Simulation summary

compound	functional	remark	result
hexagonal WSe₂ (0001)/tetragonal CdZnTe₂ (100) [zincblende (110)] heterojunction	r2SCAN+rVV10 with HSE06 band edges	-	valence band offset (WSe₂ relative to CdZnTe₂) 0.178 eV; conduction band offset (WSe₂ relative to CdZnTe₂) 0.0643 eV
F-43m BeTe(110) on Pbam PbZrO3(100), fit 3	r2SCAN+rVV10 with HSE06 band edges	-	valence band offset (BeTe relative to PbZrO₃) 1.18 eV; conduction band offset (BeTe relative to PbZrO₃) 0.0316 eV
rhombohedral MgB₉N (0001)/tetragonal NiF₂ (101) heterojunction	r2SCAN+rVV10 with HSE06 band edges	-	valence band offset (MgB₉N relative to NiF₂) 2.36 eV; conduction band offset (MgB₉N relative to NiF₂) -1.28 eV
cubic ZrO₂ (110)/cubic MnS (100) heterojunction	r2SCAN+rVV10 with HSE06 band edges	-	valence band offset (ZrO₂ relative to MnS) -2.21 eV; conduction band offset (ZrO₂ relative to MnS) -0.0351 eV
cubic KI (100)/cubic Ge (111) heterojunction, lattice match 2	r2SCAN+rVV10 with HSE06 band edges	-	valence band offset (KI relative to Ge) -2.94 eV; conduction band offset (KI relative to Ge) 1.10 eV
P63/mmc CuAlO2(10-10) on P63/mmc WSe2(0001)	r2SCAN+rVV10 with HSE06 band edges	-	valence band offset (CuAlO₂ relative to WSe₂) -0.945 eV; conduction band offset (CuAlO₂ relative to WSe₂) 1.14 eV
monoclinic Cu₂SiSe₃ (010)/cubic SrTiO₃ (110) heterojunction	r2SCAN+rVV10 with HSE06 band edges	-	valence band offset (Cu₂SiSe₃ relative to SrTiO₃) 2.78 eV; conduction band offset (Cu₂SiSe₃ relative to SrTiO₃) 0.856 eV
cubic LiI (110)/monoclinic SrBi₂O₄ (100) heterojunction	r2SCAN+rVV10 with HSE06 band edges	-	valence band offset (LiI relative to SrBi₂O₄) 0.908 eV; conduction band offset (LiI relative to SrBi₂O₄) 2.34 eV
cubic GaN (111)B/rhombohedral B₆As (0001) heterojunction, lattice match 3	r2SCAN+rVV10 with HSE06 band edges	-	valence band offset (GaN relative to B₆As) -0.462 eV; conduction band offset (GaN relative to B₆As) -0.850 eV
trigonal BaSb₂O₆ (101̄1)/rhombohedral KNdS₂ (0001) heterojunction	r2SCAN+rVV10 with HSE06 band edges	4f levels left out	valence band offset (BaSb₂O₆ relative to KNdS₂) -4.27 eV; conduction band offset (BaSb₂O₆ relative to KNdS₂) -2.48 eV
cubic SrF₂ (110)/tetragonal CuInS₂ (101) heterojunction, lattice match 2	r2SCAN+rVV10 with HSE06 band edges	-	valence band offset (SrF₂ relative to CuInS₂) -3.75 eV; conduction band offset (SrF₂ relative to CuInS₂) 4.13 eV
tetragonal ZnSnAs₂ (110)/monoclinic SrBi₂O₄ (100) heterojunction	r2SCAN+rVV10 with HSE06 band edges	-	valence band offset (ZnSnAs₂ relative to SrBi₂O₄) 2.06 eV; conduction band offset (ZnSnAs₂ relative to SrBi₂O₄) -0.831 eV
hexagonal BeO (101̄0)/tetragonal TlInSe₂ (110) heterojunction	r2SCAN+rVV10 with HSE06 band edges	-	valence band offset (BeO relative to TlInSe₂) -3.73 eV; conduction band offset (BeO relative to TlInSe₂) 4.92 eV
4H SiC(0001)A on F-43m BP(111)B	r2SCAN+rVV10 with HSE06 band edges	-	valence band offset (SiC relative to BP) -1.97 eV; conduction band offset (SiC relative to BP) -0.775 eV
monoclinic ScTaO₄ (110)/cubic CdSe (110) heterojunction	r2SCAN+rVV10 with HSE06 band edges	-	valence band offset (ScTaO₄ relative to CdSe) -2.26 eV; conduction band offset (ScTaO₄ relative to CdSe) 2.14 eV
rhombohedral KLaO₂ (101̄4)/cubic ZrO₂ (110) heterojunction, lattice match 2	r2SCAN+rVV10 with HSE06 band edges	-	valence band offset (KLaO₂ relative to ZrO₂) -0.422 eV; conduction band offset (KLaO₂ relative to ZrO₂) -0.288 eV